Simulation summary

## cubic NbWCo<sub>4</sub> (F-43m, No. 216)
DFT (PBEsol) results
remark: doubtful: the cell and its end members may not have kept one structure
mixing enthalpy with respect to Fd-3m NbCo<sub>2</sub> and Fd-3m WCo<sub>2</sub>: 16.06 meV per atom